First-principles data

Q: What does r2SCAN+D4 give for Ga4P3SCl (Pmn21)?
A: The energy of formation is -0.71 eV per atom.

Q: What does DFT-r2SCAN give for SrAu2Al2 (I4/mmm)?
A: The energy of formation is -0.70 eV per atom.

Task: estimate the r2SCAN+rVV10 result for LaBr (P-6m2).
Answer: energy of formation -1.54 eV per atom

Task: estimate the DFT (LDA) result for SrLa2Cd2H2 (I4/mmm).
Answer: energy of formation -0.49 eV per atom

Task: estimate the optB86b-vdW result for AgPtTe3 (R3m).
Answer: energy of formation -0.16 eV per atom

Q: What does r2SCAN+rVV10 give for BaCu2Ga (P63/mmc)?
A: The energy of formation is -0.24 eV per atom.

Task: estimate the DFT-r2SCAN result for K2TiF6 (P-3m1).
Answer: energy of formation -3.53 eV per atom

Task: estimate the DFT-r2SCAN result for Pb2Bi2HgTe5 (P-3m1).
Answer: energy of formation -0.31 eV per atom